First-principles data

LAK with a full core hole on r2SCAN geometries run on a-GaZnO (Ga:Zn = 2:1), O atom (neighbours Ga at 1.81 Å (which has 4 O), Zn at 1.90 Å (4 O), Zn at 1.90 Å (4 O); 3.13 Å from the defect) at an O vacancy (charge +2; the missing O was bonded to 2 Ga and 2 Zn; nearest metals Ga at 2.1 Å, Zn at 2.2 Å, Ga at 2.4 Å, Ga at 3.5 Å and Zn at 3.5 Å), 1 eV broadening applied, energy calibrant: measured ZnO peak (remark: not checked against measurements; a learned potential made the glass; includes a lasting rearrangement of the glass) finished: peak cross-section of the O K-edge absorption (the only peak) = 1.23 Mb
ωB97M-V/C-PCM//B3LYP-D4 run on the aqueous cleavage of the Ta-O bond of TaO(OH)2-OTaO(OH)2 (a cluster model of Ta2O5) by HF2⁻, 6 further explicit waters, etchant at 1 mol/L, a path on which the metal first binds the new group (remark: this method missed its lab check; no saddle was found, so a constrained structure stands in for it; includes the metal's uptake of water; the metal may hold too few waters; forms with a further bridge, which can be much lower, were left out) finished: Gibbs energy of the fourth transition state relative to the separated reactants (Ta-O breaks, 25 °C) = -146.5 kJ/mol